Simulation summary

Ca3Au4Ge2 (space group C2/m, no. 12), (001) face, 15.9 Å film / optB88-vdW / density of states N(E) averaged over approximately EF ± 0.2 eV: 0.493 states/eV per atom
Sc2Ru12P7 (space group P-6, no. 174) / BLYP / density of states N(E) averaged over approximately EF ± 0.4 eV: 0.532 states/eV per atom
TbCoO3 (space group Pnma) / PBEsol / magnetic moment: 1.36 Bohr magnetons per atom
BaSr2Ca3 (space group P4/mmm, no. 123), (110) face, 9.7 Å film / r²SCAN / average nearest-neighbor distance: 3.898 angstrom / shortest interatomic distance d_min: 3.847 angstrom
Y2MnNiO6 (space group C2/m, no. 12), neutral H interstitial, 40-atom cell, from the pure elements / r²SCAN / formation energy: 3.24 eV
Ta2Te2Se (space group C2/m) / rVV10 / density of states N(E) averaged over approximately EF ± 0.2 eV: 0.431 states/eV per atom
Y2Pd4Sn (space group R-3m, no. 166) / WC (remark: doubtful: it includes the strain energy of another functional's geometry) / formation energy: -0.81 eV per atom
Mg4AuSn (space group R-3m), neutral O interstitial, 24-atom cell, from the pure elements / LAK (remark: doubtful: it includes the strain energy of another functional's geometry) / formation energy: -3.20 eV
LuO2 (space group C2/m, no. 12), (010) face, 3.6 Å film / r²SCAN+SOC / surface formation energy: 1.43 J/m2
ilmenite NiTiO3 (space group R-3), Pb substituting for Ni, 1 in 8 / r²SCAN (remark: not the ground state) / total spin moment per cell: 14 μ_B / maximum site-projected spin moment: 1.669 μ_B
Hf2TiGe2 (space group P4/mbm, no. 127), (101) face, 9.8 Å film / HSE06 / workfunction: 3.80 eV
PdSe2O5 (space group C2/c, no. 15), Cu substituting for Pd, 1 in 4 / DSH / theoretical maximum gap around the Fermi energy: 4.839 eV / theoretical HOMO-LUMO gap: 4.839 eV / total spin moment per cell: 1 μ_B / maximum site-projected spin moment: 0.878 μ_B
TaRhP (space group Pnma), (001) surface, 3.6 Å film / vdW-DF2 (remark: doubtful: it includes the strain energy of another functional's geometry) / surface formation energy: 1.52 J/m2
ilmenite-type ZnGeO3 (space group R-3), Pt substituting for Zn, 1 in 8 / HSE06 / substitution energy E_sub: 4.77 eV
RbK5P2 (space group P3m1, no. 156), (11-20) face, 5.7 Å film / HSE06 / average nearest-neighbor distance: 3.255 angstrom / separation of the film's two opposite outermost atomic planes: 3.728 angstrom / shortest interatomic distance d_min: 3.152 angstrom
PbCd3SeS3 (space group Cm, no. 8) / PBEsol / volume per atom: 26.1 Å^3/atom